Computed values

* Na4SnO3 (Cc), -1.6% biaxial strain in the (100) plane: PBEsol+D3(BJ) electron band mass 1.47 m_0